DFT results

[r2SCAN + T-matrix and Boltzmann transport] beta-Ga2O3 (space group C2/m), Au on Ga's site, octahedral Ga site, neutral, 1e20 defects/cm³, averaged over directions (remark: this method missed its lab check): phonon thermal conductivity at 200 K = 21.9 W m⁻¹ K⁻¹, phonon thermal conductivity at 400 K = 11.2 W m⁻¹ K⁻¹, phonon thermal conductivity at 600 K = 7.62 W m⁻¹ K⁻¹